A neutral vacancy on the molybdenum sublattice (site 2 of 2) in Mo$_{2}$S$_{7}$Ta$_{2}$Te in P3m1, no. 156 (relative to the pure elements, supercell of 36 atoms) was studied in r²SCAN+D3(BJ), where its energy of formation equals 6.30 eV.
Within DFT-HSE06, a neutral vacancy on the oxygen sublattice (site 1 of 8) in Mg$_{5}$O$_{8}$Zn$_{3}$ in P3m1, no. 156 (relative to the pure elements, supercell of 48 atoms) (remark: doubtful: it includes the strain energy of another functional's geometry) is found to have an energy of formation of 4.53 eV.
Within DFT-r2SCAN, a neutral vacancy on the yttrium sublattice (next to 1 Au and 2 Ge) in AuGe$_{5}$Y$_{8}$ in I-4, no. 82 (relative to the pure elements, supercell of 28 atoms) is found to have an energy of formation of 2.67 eV.
Neutral interstitial mercury in HgSe$_{2}$Tl$_{2}$ in P2$_{1}$/c, no. 14 (relative to the pure elements, supercell of 30 atoms) was studied in DFT-PBEsol, where its energy of formation equals 0.70 eV.
Neutral palladium on the indium site in InMnPd$_{6}$ in P4/mmm, no. 123 (relative to the pure elements, supercell of 32 atoms) was studied in DFT-HSE06 (remark: doubtful: it includes the strain energy of another functional's geometry), where its energy of formation equals 1.95 eV.
Neutral gold on the rubidium site in Au$_{2}$K$_{3}$P$_{2}$Rb in Pm, no. 6 (relative to the pure elements, supercell of 32 atoms) was studied in DFT-PBEsol, where its energy of formation equals 0.53 eV.
Within SG4, the neutral boron interstitial in As$_{3}$Ge$_{2}$SeY$_{6}$ in P-1, no. 2 (relative to the pure elements, supercell of 36 atoms) (remark: doubtful: it includes the strain energy of another functional's geometry) is found to have an energy of formation of 0.17 eV.
Within DFT-HSE06, a neutral vacancy on the platinum sublattice (site 1 of 3) in Ge$_{4}$IrPt$_{3}$ in Pm, no. 6 (relative to the pure elements, supercell of 32 atoms) (remark: doubtful: it includes the strain energy of another functional's geometry) is found to have an energy of formation of 1.69 eV.